Calculated properties

Cs2AgPtCl5 (No. 123) was studied in DFT-LDA, where its ρ_calc equals 5.11 g/cm3.